## monoclinic HfO2 in #14, Sr_Hf defect, spin-polarized, total moment 0 μB at charge state 0 and 1 μB at charge state -1, not the lowest-energy structure but a metastable one at charge state -1
HISS results
remark: one charge is never the lowest (negative U); such values missed their lab check
E(q = -1, Req of q = 0) − E(q = -1, Req of q = -1): 4.38 eV